Computed values

| formula | symmetry | case | method | result |
|---|---|---|---|---|
| LuSc3Ru6Ni2 | R3m | - | SOGGA11 | calculated band gap 0.00 eV |
| FeCoB2 | Amm2 | +2% biaxial strain in the (100) plane | DFT (PBEsol) | longest distance from Co to its first shell of neighbours 2.147 Å; strain normal to the (100) plane -2.108 % |